DFT results

revPBE predicts that V2TaCrC4 (C2/m) (at the lattice parameters of V2TaMoC4) has a net spin moment of 0.16 μB per atom.
GGA-PBE gives HfV2Sb3 (Cmcm) a net spin moment of 0.14 μB per atom.
GGA-PBEsol gives EuPd2Sn2 (P4/nmm) (-1.5% biaxial strain in the (100) plane) a net spin moment of 1.38 μB per atom.
GGA-PBEsol predicts that Fe6CoPt5 (P4/mmm) has a net spin moment of 1.67 μB per atom.